When La2Pd3GeSi4 (P-4m2) is calculated with r2SCAN meta-GGA, the ħω_p (intraband, unscreened) is 4.01 eV, the lowest principal unscreened plasma frequency is 2.51 eV, the lowest plasmon energy is 15.35 eV, the localised surface plasmon Q factor (−ε1/ε2) for 633 nm light is 0.05, the solar-weighted absorptance of an optically thick sample is 42 % and the T_vis of a 10 nm film is 26 %.
We ran r2SCAN meta-GGA on ordered RhGa0.8Al0.2 (P4/mmm) and found that its lightness in the CIE L*a*b* color space is 73, its redness (a*) is -2, its color parameter b* is -2 and its CIELAB chroma C* is 3.
When Y3FeO6 (Cmc21) is calculated with r2SCAN+U, the shear modulus G is 65.9 GPa, the Young's modulus E is 172 GPa, the Poisson ratio (ν) is 0.31, the theoretical density is 5.22 g/cm^3, the bulk modulus of elasticity is 147 GPa and the elastic anisotropy (universal index) is 0.48.
When MgPdAg (Cm) is calculated with r2SCAN meta-GGA, the average partial charge on magnesium by Bader partitioning is 1.57 e, the average partial charge on palladium by Bader partitioning is -1.07 e and the average partial charge on silver by Bader partitioning is -0.50 e.